VS2 [R-3m] ((0001) plane strained biaxially by +1.6%) was studied in r2SCAN+D3(BJ), where its strain normal to the (0001) plane equals 0.171 %. Within PET-MAD-S 1.6 (machine-learned potential), VIr2Zn [P4/mmm] (remark: without LO-TO splitting) is found to have a highest zone-center phonon frequency of 301 cm-1.